- Ge$_{7}$Si [Cm], shear strain of +2.25% between the [100] and [010] directions: HISS+SOC calculated band-gap energy 1.0 eV
- Al$_{2}$CO [R$\bar{3}$m], at 3 GPa: r²SCAN calculated band-gap energy 1.3 eV
- Al$_{4}$NP$_{2}$Sb [P$\bar{4}$m2], biaxial ε$_{∥}$ = +1.6%, (110) plane: HSE06 calculated band-gap energy 0.7 eV
- Cd$_{6}$S$_{2}$Te$_{3}$Se [Cm]: PBEsol+D3 (remark: doubtful: the gap is so narrow that the bands may be crossed or inverted) calculated band-gap energy 0.1 eV